SCAN+rVV10 run on ZrCuGe in I4/mmm finished: density of states within about 0.4 eV of the Fermi level = 0.338 states/eV per atom
DFT-HSE06 run on V3WAl2C2 in P3m1, (11-20) surface plane, film 7.3 angstroms in thickness finished: calculated band gap = 0.00 eV
PET-OMat-S (machine-learned potential) run on LaFeCN in P4/nmm finished: shear modulus (Hill average) = 67.60 GPa, Young's modulus (Hill average) = 178.9 GPa, elastic constant C11 = 248.9 GPa, elastic constant C12 = 159.1 GPa, elastic constant C13 = 116.9 GPa, elastic constant C33 = 239.2 GPa
HISS run on Mg2La3In in C2/m, cadmium-for-indium substitution (CdIn), 1 of 4 replaced finished: density of states within about 0.4 eV of the Fermi level = 0.807 states/eV per atom